Calculated properties

We ran r2SCAN on a (11-20)-oriented Na6AsBi surface (space group P-6m2, #187) (13.1 Å film) and found that its surface energy γ is 0.40 J m-2.